According to HISS, a sheet of Mg2MnCl6 (space group C2/m) (1 layer) has a calculated band-gap energy of 6.03 eV. At the HSE06 hybrid DFT level, CsKNa₂Se₂ (space group P2₁/m, no. 11) shows a calculated band-gap energy of 2.90 eV. At the HSE06 hybrid DFT level, ordered Mn₈Si₀.₅Ge₀.₅ (space group C2/m, no. 12) shows a calculated band-gap energy of 0.00 eV. According to HSE03, a 2D sheet of HfSbTe₄ (space group C2/m, no. 12) (thickness 1 layer) has a calculated band-gap energy of 0.00 eV. According to HSE06 hybrid DFT, a (001)-oriented surface of BaPdZn₂ (space group Cmcm, no. 63) (11.3 Å slab) has a calculated band-gap energy of 0.00 eV. According to r2SCAN meta-GGA, a (001)-oriented surface of SrN (space group C2/m, no. 12) (13.3 Å slab) has a calculated band-gap energy of 0.00 eV. At the mBEEF level, Sc5CuSe8 (space group F-43m) shows a calculated band-gap energy of 1.25 eV. According to HSE06 hybrid DFT, a (101̄0)-oriented surface of CaPtGe (space group P6̄2m, no. 189) (18.2 Å slab) has a calculated band-gap energy of 0.00 eV. According to HSE12, SrCoGe₂O₆ (space group C2/c, no. 15) has a calculated band-gap energy of 4.26 eV. According to HSE06 hybrid DFT, BaRuCoO₅ (space group C2/c, no. 15) (remark: doubtful) has a calculated band-gap energy of 1.54 eV. At the r2SCAN meta-GGA level, CsRbPb2Br6 (space group P4/mmm) shows a calculated band-gap energy of 2.04 eV. According to HSE06 hybrid DFT, the (10-10) surface of Ti5In (space group P-62m) (8.7 Å film) has a calculated band-gap energy of 0.00 eV.